Q: What does DFT-HSE06 give for MgHgSe2 [I-42d]?
A: The calculated band gap Eg is 1.64 eV.

Task: estimate the HSE06+BSE result for monoclinic SnSr₂F₈ [C2/m].
Answer: binding energy Eb of the lowest-energy direct exciton 1.847 eV, lowest bright exciton energy 5.332 eV and BSE refractive index at 589 nm 1.531